DD-r2SCAN run on monoclinic HfO2 (P21/c), C on O's site next to interstitial H, on the O site with 3 Hf neighbours at a mean 2.08 Å, net spin 0 μB at charge +3 and 1 μB at charge +2, in a metastable form at charge +3 (remark: it has rearranged away from the named sites; one charge is never the lowest (negative U); such values missed their lab check) finished: relaxation energy (charge +3, from the geometry of charge +2) = 2.15 eV